Calculated properties

According to SevenNet-l3i5 (machine-learned potential), Sc substituting for Ta in theta-TaN (P-6m2) (1 in 18) has a substitution energy of -1.0 eV.
At the r²SCAN+rVV10 level, a nickel substitutional on indium (3-fold site) in In3Se4 (R-3m) (1-in-12 replacement) (remark: doubtful) shows a substitution energy of 1.1 eV.
At the DFT (PBEsol) level, a zinc substitutional on aluminum (site 1 of 2) in Al3O2Sc9 (P-3m1) (1-in-6 replacement) shows a substitution energy of 0.4 eV.
According to r²SCAN+SOC, a cadmium substitutional on palladium in Pd2Pt9Ti (P4/mmm) (1-in-4 replacement) (remark: doubtful: it includes the strain energy of another functional's geometry) has a substitution energy of -0.7 eV.
According to PET-OMAD-S (machine-learned potential), an aluminum substitutional on boron in BCo2SiZr (I4mm) (1-in-5 replacement) has a substitution energy of 1.2 eV.
According to HSE06 hybrid DFT, a lead substitutional on gallium (4-fold site) in AsGa2In4N5 (P1) (1-in-4 replacement) has a substitution energy of 1.7 eV.
According to r²SCAN+rVV10, a radium substitutional on potassium in rhombohedral KNbO3 (1-in-7 replacement) has a substitution energy of -1.6 eV.
According to DFT (PBEsol), a gadolinium substitutional on lanthanum in Cu2La2O5 (Pbam) (1-in-8 replacement) has a substitution energy of 0.2 eV.
At the r2SCAN meta-GGA level, a lead substitutional on indium in B2InO6Sr (R-3) (1-in-4 replacement) shows a substitution energy of 0.6 eV.
According to r2SCAN meta-GGA, a germanium substitutional on oxygen (4-fold site) in Ca2Ga2O5 (Ima2) (1-in-20 replacement) has a substitution energy of 8.9 eV.
At the PET-OMAD-S (machine-learned potential) level, a tin substitutional on indium (site 2 of 3) in Al2As6GaIn3 (Cm) (1-in-9 replacement) shows a substitution energy of 0.4 eV.
According to r2SCAN meta-GGA, a gallium substitutional on aluminum in AlPt5Si (P4/mmm) (1-in-4 replacement) has a substitution energy of 1.1 eV.
According to optPBE-vdW, an antimony substitutional on tellurium in In2NiTe4 (I-4) (1-in-20 replacement) (remark: doubtful: it includes the strain energy of another functional's geometry) has a substitution energy of 0.5 eV.
According to r²SCAN+rVV10, an iodine substitutional on selenium (site 6 of 8) in HfSe8Ta2Zr (Cm) (1-in-16 replacement) has a substitution energy of 0.3 eV.
According to DFT (PBEsol), Cr substituting for Si in A15 Nb3Si (Pm-3n) (1 in 8) has a substitution energy of 1.6 eV.
According to r2SCAN meta-GGA, an indium substitutional on silicon in Al3CuLa3Si2 (P31m) (1-in-6 replacement) has a substitution energy of 0.5 eV.